Calculated properties

| Crystal | Symmetry | Case | Functional | Remark | Result |
|---|---|---|---|---|---|
| Ni$_2$SrAs$_2$ | I4/mmm, tetragonal | under biaxial strain of +3% in the (100) plane, other dimensions fixed | PBEsol+DMFT | - | maximum long-time d-shell magnetic moment in the paramagnetic phase 0.067 Bohr magnetons; maximum instantaneous local moment of a d shell 0.979 Bohr magnetons; quasiparticle mass enhancement 1/Z 1.273 |
| Co2PdNi3As3 | Amm2 | - | PBEsol+DMFT | - | maximum long-time d-shell magnetic moment in the paramagnetic phase 0.176 Bohr magnetons; maximum instantaneous local moment of a d shell 1.428 Bohr magnetons; quasiparticle mass enhancement 1/Z 1.381 |
| Ti3Zn2In | P4/mmm | - | PBEsol+DMFT | - | maximum long-time d-shell magnetic moment in the paramagnetic phase 0.476 Bohr magnetons; maximum instantaneous local moment of a d shell 1.775 Bohr magnetons; quasiparticle mass enhancement 1/Z 1.511 |
| Ni$_4$Mn$_3$Co | P4/mmm, tetragonal | uniaxial strain ∥ [110]: +2.4%, transverse dimensions constant | PBEsol+DMFT | not the ground state | maximum long-time d-shell magnetic moment in the paramagnetic phase 2.594 Bohr magnetons; maximum instantaneous local moment of a d shell 3.040 Bohr magnetons |
| AuRhCa$_2$N | P4/mmm, tetragonal | - | PBEsol+DMFT | - | maximum long-time d-shell magnetic moment in the paramagnetic phase 0.072 Bohr magnetons; maximum instantaneous local moment of a d shell 1.162 Bohr magnetons; quasiparticle mass enhancement 1/Z 1.056 |
| Co$_4$Ni | I4/m, tetragonal | - | PBEsol+DMFT | - | maximum long-time d-shell magnetic moment in the paramagnetic phase 0.876 Bohr magnetons; maximum instantaneous local moment of a d shell 1.646 Bohr magnetons; quasiparticle mass enhancement 1/Z 2.449 |
| MgLaNi2Sb2 | P-3m1 | on the lattice of MgLaNi2As2 | PBEsol+DMFT | - | maximum long-time d-shell magnetic moment in the paramagnetic phase 0.030 Bohr magnetons; maximum instantaneous local moment of a d shell 0.872 Bohr magnetons; quasiparticle mass enhancement 1/Z 1.119 |
| ZnRh$_2$Pt | Cmmm, orthorhombic | - | PBEsol+DMFT | - | maximum long-time d-shell magnetic moment in the paramagnetic phase 0.102 Bohr magnetons; maximum instantaneous local moment of a d shell 1.207 Bohr magnetons; quasiparticle mass enhancement 1/Z 1.161 |
| iron pyrite (FeS$_2$) | - | - | PBEsol+DMFT | - | maximum long-time d-shell magnetic moment in the paramagnetic phase 0.024 Bohr magnetons; maximum instantaneous local moment of a d shell 1.430 Bohr magnetons |
| C40 titanium disilicide | P6$_2$22, hexagonal | - | PBEsol+DMFT | - | maximum long-time d-shell magnetic moment in the paramagnetic phase 0.040 Bohr magnetons; maximum instantaneous local moment of a d shell 1.636 Bohr magnetons; quasiparticle mass enhancement 1/Z 1.095 |
| Zn$_4$MoZr | F$\bar{4}$3m, cubic | under biaxial strain of -0.5% in the (111) plane | PBEsol+DMFT | - | maximum long-time d-shell magnetic moment in the paramagnetic phase 0.220 Bohr magnetons; maximum instantaneous local moment of a d shell 1.792 Bohr magnetons; quasiparticle mass enhancement 1/Z 1.125 |
| BiRh$_4$Nb$_4$Sb$_3$ | P$\bar{4}$3m, cubic | - | PBEsol+DMFT | - | maximum long-time d-shell magnetic moment in the paramagnetic phase 0.517 Bohr magnetons; maximum instantaneous local moment of a d shell 1.830 Bohr magnetons; quasiparticle mass enhancement 1/Z 1.254 |
| GaPd$_2$Ba | R$\bar{3}$m, rhombohedral | - | PBEsol+DMFT | - | maximum long-time d-shell magnetic moment in the paramagnetic phase 0.009 Bohr magnetons; maximum instantaneous local moment of a d shell 0.599 Bohr magnetons; quasiparticle mass enhancement 1/Z 1.006 |
| L12 Pt$_3$Cr | - | - | PBEsol+DMFT | - | maximum long-time d-shell magnetic moment in the paramagnetic phase 3.512 Bohr magnetons; maximum instantaneous local moment of a d shell 3.758 Bohr magnetons |
| Fe$_3$Cd$_2$Si | R$\bar{3}$m, rhombohedral | under biaxial strain of +0.8% in the (0001) plane | PBEsol+DMFT | - | maximum long-time d-shell magnetic moment in the paramagnetic phase 1.924 Bohr magnetons; maximum instantaneous local moment of a d shell 2.350 Bohr magnetons; quasiparticle mass enhancement 1/Z 5.210 |
| ZrNbSe4 | I-4m2 | -1.5% uniaxial strain along [001] | PBEsol+DMFT | - | maximum long-time d-shell magnetic moment in the paramagnetic phase 0.162 Bohr magnetons; maximum instantaneous local moment of a d shell 1.720 Bohr magnetons; quasiparticle mass enhancement 1/Z 1.099 |
| Ni$_8$Co | I4/mmm, tetragonal | - | PBEsol+DMFT | - | maximum long-time d-shell magnetic moment in the paramagnetic phase 1.336 Bohr magnetons; maximum instantaneous local moment of a d shell 1.770 Bohr magnetons; quasiparticle mass enhancement 1/Z 2.506 |
| NbScP$_2$ | R$\bar{3}$m, rhombohedral | - | PBEsol+DMFT | - | maximum long-time d-shell magnetic moment in the paramagnetic phase 0.138 Bohr magnetons; maximum instantaneous local moment of a d shell 1.744 Bohr magnetons; quasiparticle mass enhancement 1/Z 1.092 |
| Ni$_2$HfSi$_2$ | I4/mmm, tetragonal | - | PBEsol+DMFT | - | maximum long-time d-shell magnetic moment in the paramagnetic phase 0.051 Bohr magnetons; maximum instantaneous local moment of a d shell 0.963 Bohr magnetons; quasiparticle mass enhancement 1/Z 1.137 |
| Mo$_4$TaSc | F$\bar{4}$3m, cubic | - | PBEsol+DMFT | - | maximum long-time d-shell magnetic moment in the paramagnetic phase 0.057 Bohr magnetons; maximum instantaneous local moment of a d shell 1.763 Bohr magnetons; quasiparticle mass enhancement 1/Z 1.067 |
| Cu$_2$PbSrO$_2$Se$_2$ | P3m1, trigonal | - | PBEsol+DMFT | - | maximum long-time d-shell magnetic moment in the paramagnetic phase 0.064 Bohr magnetons; maximum instantaneous local moment of a d shell 0.599 Bohr magnetons; quasiparticle mass enhancement 1/Z 1.059 |
| InCdCrF$_6$ | P312, trigonal | - | PBEsol+DMFT | - | maximum long-time d-shell magnetic moment in the paramagnetic phase 2.935 Bohr magnetons; maximum instantaneous local moment of a d shell 3.018 Bohr magnetons |
| CoZr$_5$ | P4/mmm, tetragonal | - | PBEsol+DMFT | - | maximum long-time d-shell magnetic moment in the paramagnetic phase 0.473 Bohr magnetons; maximum instantaneous local moment of a d shell 1.498 Bohr magnetons; quasiparticle mass enhancement 1/Z 1.195 |
| Nb$_2$HfS$_6$ | P$\bar{3}$1m, trigonal | - | PBEsol+DMFT | - | maximum long-time d-shell magnetic moment in the paramagnetic phase 0.212 Bohr magnetons; maximum instantaneous local moment of a d shell 1.678 Bohr magnetons; quasiparticle mass enhancement 1/Z 1.133 |
| CrAuO$_2$ | R$\bar{3}$m, rhombohedral | - | PBEsol+DMFT | not the ground state | maximum long-time d-shell magnetic moment in the paramagnetic phase 2.915 Bohr magnetons; maximum instantaneous local moment of a d shell 3.056 Bohr magnetons |
| Ti4V4C3N | I4mm | - | PBEsol+DMFT | - | maximum long-time d-shell magnetic moment in the paramagnetic phase 0.402 Bohr magnetons; maximum instantaneous local moment of a d shell 1.904 Bohr magnetons; quasiparticle mass enhancement 1/Z 1.385 |
| W3V | Fm-3m | - | PBEsol+DMFT | - | maximum long-time d-shell magnetic moment in the paramagnetic phase 0.090 Bohr magnetons; maximum instantaneous local moment of a d shell 1.784 Bohr magnetons; quasiparticle mass enhancement 1/Z 1.062 |
| RhZr$_2$Mg | P4mm, tetragonal | under 4.5 GPa pressure | PBEsol+DMFT | - | maximum long-time d-shell magnetic moment in the paramagnetic phase 0.029 Bohr magnetons; maximum instantaneous local moment of a d shell 1.126 Bohr magnetons; quasiparticle mass enhancement 1/Z 1.015 |
| HfCo$_2$Si$_2$ | I4/mmm, tetragonal | - | PBEsol+DMFT | - | maximum long-time d-shell magnetic moment in the paramagnetic phase 0.121 Bohr magnetons; maximum instantaneous local moment of a d shell 1.347 Bohr magnetons; quasiparticle mass enhancement 1/Z 1.233 |
| SnTiSe2Te2 | P2/m | - | PBEsol+DMFT | - | maximum long-time d-shell magnetic moment in the paramagnetic phase 0.097 Bohr magnetons; maximum instantaneous local moment of a d shell 1.502 Bohr magnetons; quasiparticle mass enhancement 1/Z 1.061 |
| SnIrNb | F$\bar{4}$3m, cubic | - | PBEsol+DMFT | - | maximum long-time d-shell magnetic moment in the paramagnetic phase 0.000 Bohr magnetons; maximum instantaneous local moment of a d shell 1.709 Bohr magnetons |
| MnAgO$_2$ | P2/c, monoclinic | - | PBEsol+DMFT | - | maximum long-time d-shell magnetic moment in the paramagnetic phase 3.179 Bohr magnetons; maximum instantaneous local moment of a d shell 3.369 Bohr magnetons |